At the r2SCAN level, CaLaPdPt (No. 38) shows a La quadrupolar asymmetry parameter η$_Q$ of 0.86.
At the r2SCAN level, Cs$_2$IrK$_2$O$_4$ (No. 12) shows an O quadrupolar asymmetry parameter η$_Q$ of 0.11.